First-principles data

c-In2O3, aluminum-molybdenum pair (Al_In–Mo_In), charge +2, spin 1/2, on the In site with 6 O at a mean 2.18 Å and the In site with 6 O at a mean 2.19 Å, about C1 symmetry, nucleus: In with 6 O at 2.15 to 2.42 Å, 3.43 Å from the atom with the most spin / DD-PBE0 on HSE06 geometries (remark: rough, as it's sensitive to the k-mesh; the isotropic part lacks core polarization) / isotropic part of the ¹¹⁵In hyperfine interaction 46.0 MHz / axial component of the ¹¹⁵In hyperfine tensor, (A∥ − a_iso)/2 0.92 MHz
ZB InP, vacancy-hydrogen pair (V_P–H_i), charge +1, spin 1/2, about Cs symmetry, nucleus: In with 3 P at 2.56 to 2.60 Å, with the most spin / HSE06 (remark: this charge is never the stable one; the isotropic part lacks core polarization) / isotropic part of the ¹¹⁵In hyperfine interaction 2667 MHz / axial component of the ¹¹⁵In hyperfine tensor, (A∥ − a_iso)/2 120 MHz